First-principles data

Task: estimate the optB88-vdW result for a neutral Zn-on-Cd antisite in CdZn3Te4 in P-4m2 (32-atom cell, from the pure elements) (remark: doubtful: it includes the strain energy of another functional's geometry).
Answer: formation energy -0.24 eV

Q: What does r2SCAN give for the (100) facet of ordered InAs0.6Sb0.4 in C2/m (film thickness 9.3 Å)?
A: The work function is 4.59 eV.

Task: estimate the r2SCAN result for a (010) film of MgCdS2 (about 13 Å thick).
Answer: electron affinity 3.75 eV

Q: What does r2SCAN+D3(BJ)-ATM give for a neutral Bi antisite on the Cd site in Cd2BiAsO6 in Cmc21 (40 atoms/cell)?
A: The calculated widest gap near the Fermi level is 3.031 eV and the calculated gap between filled and empty levels is 0.000 eV.